Computed values

compound, space group, functional, result
Hf7Ti2Tl6, P-3c1, DFT (r2SCAN), maximum local magnetic moment 1.12 Bohr magnetons; saturation magnetic polarisation Js 0.00 T; magnitude of the spin polarization at the Fermi level 0.00 %; ferromagnetic stabilization energy relative to the lowest competing magnetic order -24.9 meV per magnetic atom
triclinic Al31Bi2Sb15As16, P1, r2SCAN with spin-orbit coupling, "spin splitting at the top of the valence band with the r2SCAN meta-GGA 26 meV; r²SCAN linear spin-splitting constant α_VBM 0.30 eV Å; Rashba-like share of the spin pattern at the top of the valence band (r2SCAN meta-GGA) 45 %; uniaxial share of the spin texture around the valence band maximum, calculated with r2SCAN 87 %; overall proportion of VBM spin polarization along one axis from r2SCAN 86 %"
tetragonal Na5Ir8B8(001) slab, I4/mmm, r2SCAN+rVV10, γ_surf 0.23 J m-2
rhombohedral HfZr2N2, R-3m, DFT (r2SCAN), formation energy from the elements -1.59 eV per atom